NaCl-type CrC was studied in optB88-vdW (remark: without LO-TO splitting), where its highest zone-center phonon frequency equals 469 cm-1. Within PET-MAD-S 1.6 (machine-learned potential), TaNbN$_2$ in Pmm2, #25 (remark: without LO-TO splitting) is found to have a highest zone-center phonon frequency of 620 cm-1. Within MACE-MPA-0 (machine-learned potential), Hf$_4$InC$_2$As in P$\bar{6}$m2, #187 (remark: without LO-TO splitting) is found to have a highest zone-center phonon frequency of 437 cm-1. Within rVV10, CuF$_3$ in C2/m, #12 (-0.8% biaxial strain in the (001) plane) (remark: without LO-TO splitting) is found to have a highest zone-center phonon frequency of 476 cm-1. Ca$_6$ZrSe$_8$ in Fm$\bar{3}$m, #225 (-2.4% biaxial strain in the (111) plane) was studied in PBEsol (remark: without LO-TO splitting), where its highest zone-center phonon frequency equals 270 cm-1. ZnGaAlS$_2$O$_2$ in C2, #5 (+2% biaxial strain in the (001) plane, other dimensions held) was studied in PBEsol (remark: without LO-TO splitting), where its highest zone-center phonon frequency equals 663 cm-1. Within r2SCAN+D3(BJ)-ATM, CsRbK2I4 in P2/m (at 4 GPa) (remark: without LO-TO splitting) is found to have a highest zone-center phonon frequency of 169 cm-1. La$_2$AlCd in P4/mmm, #123 was studied in r2SCAN (remark: without LO-TO splitting), where its highest zone-center phonon frequency equals 204 cm-1. Sr$_2$Si$_3$Al$_5$ in P$\bar{4}$m2, #115 was studied in PBEsol (remark: without LO-TO splitting), where its highest zone-center phonon frequency equals 366 cm-1. Within HSE06, CoPt$_2$ in Immm, #71 (on the lattice of RhPt2) (remark: without LO-TO splitting) is found to have a highest zone-center phonon frequency of 205 cm-1. MgScNS in P4/mmm was studied in r2SCAN (remark: without LO-TO splitting), where its highest zone-center phonon frequency equals 465 cm-1. HfMoGe in Pnma (+0.5% biaxial strain in the (010) plane) was studied in r2SCAN (remark: without LO-TO splitting), where its highest zone-center phonon frequency equals 306 cm-1. Within optB88-vdW, As$_2$O$_2$Se in I4/mmm, #139 (remark: without LO-TO splitting) is found to have a highest zone-center phonon frequency of 428 cm-1. Cu3NbS3Se in R3m was studied in PET-MAD-S 1.6 (machine-learned potential) (remark: without LO-TO splitting), where its highest zone-center phonon frequency equals 424 cm-1. WNi$_2$ in Immm, #71 (-1% biaxial strain in the (001) plane) was studied in SevenNet-0 (machine-learned potential) (remark: without LO-TO splitting), where its highest zone-center phonon frequency equals 215 cm-1. Within PET-OMAD-S (machine-learned potential), MgLa2GeO6 in R-3 (at 5 GPa) (remark: without LO-TO splitting) is found to have a highest zone-center phonon frequency of 720 cm-1. TiRu2PtAl2 in Cmmm was studied in HSE06 (remark: without LO-TO splitting), where its highest zone-center phonon frequency equals 353 cm-1. Cs$_2$TlCl$_3$ in Immm, #71 was studied in HSE06 (remark: without LO-TO splitting), where its highest zone-center phonon frequency equals 122 cm-1. Within LDA, PbCdSeTe in R3m, #160 (remark: without LO-TO splitting) is found to have a highest zone-center phonon frequency of 136 cm-1. CdZn$_4$S$_2$Te$_3$ in R3m, #160 (+1.6% biaxial strain in the (10-10) plane) was studied in PBEsol (remark: without LO-TO splitting), where its highest zone-center phonon frequency equals 310 cm-1. Within rev-vdW-DF2, CdHg2ZnTe4 in I-4 (remark: doubtful: the pseudopotential, basis or grid may have caused an error; without LO-TO splitting) is found to have a highest zone-center phonon frequency of 158 cm-1. Within PET-OMat-S (machine-learned potential), Rh2In3 in P-3m1 (at 8 GPa) (remark: without LO-TO splitting) is found to have a highest zone-center phonon frequency of 216 cm-1. CaPd$_2$Sb in R$\bar{3}$m, #166 was studied in PET-OMAD-S (machine-learned potential) (remark: without LO-TO splitting), where its highest zone-center phonon frequency equals 205 cm-1. ZnAs2 in Pna21 (on the lattice of ZnP2) was studied in PBEsol (remark: without LO-TO splitting), where its highest zone-center phonon frequency equals 360 cm-1.